Nb₂PdAl₃ (101̄0) (No. 194), 13.5 Å film | MACE-MPA-0 (machine-learned potential) | surface energy: 1.9 J/m^2
Ga₄NP₂Sb (112̄0) (No. 156), 7.6 Å film | MACE-MPA-0 (machine-learned potential) | surface energy: 0.2 J/m^2
YRh2Zn4 (P42/mnm), (001) surface, 10.3 Å film | HSE06 (remark: doubtful: it includes the strain energy of another functional's geometry) | surface energy: 1.3 J/m^2
Y₃CuZn₂ (101) (No. 123), 13.2 Å film | LDA (remark: doubtful: it includes the strain energy of another functional's geometry) | surface energy: 1.5 J/m^2
ScNbO₄ (110) (No. 12), 11.1 Å film | r2SCAN+rVV10 | surface energy: 0.9 J/m^2
Fe3Al2Si (P63/mmc), (10-10) surface, 4.1 Å film | HISS (remark: doubtful: it includes the strain energy of another functional's geometry) | surface energy: 1.5 J/m^2
NpNi2Ge2 (I4/mmm), (100) surface, 6.0 Å film | PBEsol+SOC (remark: not the ground state; doubtful) | surface energy: 1.6 J/m^2
Sc3Se2S2 (C2/m), (110) surface, 7.0 Å film | r2SCAN-L (remark: doubtful: it includes the strain energy of another functional's geometry) | surface energy: 0.8 J/m^2
TiWNi₂Si₂ (010) (No. 11), 7.2 Å film | GAM (remark: doubtful: it includes the strain energy of another functional's geometry) | surface energy: 3.3 J/m^2
BaAgSi (112̄0) (No. 194), 4.4 Å film | PBEsol | surface energy: 0.8 J/m^2
MgZn2O3 (P-3m1), (11-20) surface, 9.0 Å film | HSE06 | surface energy: 1.8 J/m^2
Ag₃Al₅ (010) (No. 8), 5.8 Å film | EAM (force field) | surface energy: 1.1 J/m^2
Zr2ZnIn (P4/mmm), (110) surface, 6.4 Å film | PET-MAD-S 1.6 (machine-learned potential) | surface energy: 1.6 J/m^2
HfCrRuAl (110) (No. 216), 19.8 Å film | AM05 (remark: doubtful: it includes the strain energy of another functional's geometry) | surface energy: 2.6 J/m^2
Ti₂In₃ (100) (No. 83), 10.1 Å film | PBEsol | surface energy: 1.4 J/m^2
MgZrAl (101̄0) (No. 189), 6.8 Å film | WC (remark: doubtful: it includes the strain energy of another functional's geometry) | surface energy: 1.7 J/m^2
Pb₃S₂Br₂ (001) (No. 12), 7.6 Å film | HSE06 | surface energy: 0.0 J/m^2
Ti₂NbIn (110) (No. 123), 7.1 Å film | MS1 (remark: doubtful: it includes the strain energy of another functional's geometry) | surface energy: 1.8 J/m^2
MnB₄ (010) (No. 58), 13.3 Å film | PET-OMat-S (machine-learned potential) | surface energy: 3.7 J/m^2
Sc₂Ti₂Sn₂O (100) (No. 139), 6.2 Å film | LDA (remark: doubtful: it includes the strain energy of another functional's geometry) | surface energy: 1.7 J/m^2
InBiTe (010) (No. 62), 8.9 Å film | r2SCAN | surface energy: 0.5 J/m^2
BaPtPdAl₂ (110) (No. 67), 4.5 Å film | r2SCAN+SOC (remark: doubtful: it includes the strain energy of another functional's geometry) | surface energy: 0.8 J/m^2
Au (0001), 9.8 Å film | EAM (force field) | surface energy: 0.8 J/m^2; vs measured: Au (Fm-3m): mean surface energy 1.41 J/m² (near melting point)
Mg₃Y₃AuCu₂ (101̄0) (No. 189), 19.2 Å film | PET-OMAD-S (machine-learned potential) | surface energy: 1.1 J/m^2